DFT results

## C4MnNTe5 (C2/c, #15)
r2SCAN+D3(BJ) results
DOS near EF (about ±0.4 eV): 0.353 states/eV per atom
spin polarization ratio near the Fermi energy: 1.27 %

## Ta2V2CrRh (P-1, #2)
mBEEF results
DOS near EF (about ±0.4 eV): 0.753 states/eV per atom